Ni2PtCoW2 in No. 99 by PET-OMat-S (machine-learned potential) -> bulk modulus 234 GPa